Compound & Symmetry & Method & Absorption cross section per particle volume (C_abs/V) for a small sphere immersed in water, 400 to 700 nm [μm²/μm³] & Absorption cross section per particle volume (C_abs/V) for a small sphere immersed in water, 700 to 1350 nm [μm²/μm³] \\
\hline
Zn6IrSr2 & P-3m1 & DFT (r2SCAN) & 18 & 5.0 \\
Pt2Ti & Cmcm & DFT (r2SCAN) & 7.1 & 4.3 \\
Rh2YCa & Fm-3m & DFT (r2SCAN) & 28 & 5.5 \\
MoTaZr & Imma & DFT (r2SCAN) & 10 & 3.8 \\
Rh3PrB2 & P6/mmm & DFT (r2SCAN) & 17 & 4.1 \\
ScRh2Sb & I4/mmm & DFT (r2SCAN) & 12 & 2.9 \\
Ta3V3B4 & Amm2 & DFT (r2SCAN) & 12 & 4.7 \\
β-SnPdYb & - & DFT (r2SCAN) & 22 & 7.1 \\
ScTi4N5 & Immm & DFT (r2SCAN) & 39 & 3.1 \\
Zn2Cu2Sc & P21/m & DFT (r2SCAN) & 18 & 5.4 \\
Ni4Cu3YO12 & Im-3 & r2SCAN+U & 20 & 12 \\
CuLaH4 & P21/m & DFT (r2SCAN) & 20 & 4.9 \\
Ga3Ni4Mn & R-3m & DFT (r2SCAN) & 20 & 8.0 \\
AlGa3Mg3 & C2/m & DFT (r2SCAN) & 7.0 & 4.2 \\
Al9Pd2Mg3 & Immm & DFT (r2SCAN) & 8.1 & 3.3 \\
Ga4Sc5 & C2/m & DFT (r2SCAN) & 22 & 5.7 \\